Calculated properties

Compound & Symmetry & System & Functional & Remark & μ$_{n}$ (⊥ stress, avg., 300 K) [cm² V⁻¹ s⁻¹] & Hole mobility along the stress direction at 300 K [cm² V⁻¹ s⁻¹] \\
\hline
Al2PAs & P-4m2 & +1.2% uniaxial strain along [001] & PBEsol on HSE06 bands with spin–orbit coupling & doubtful & 541.3 & 165.3 \\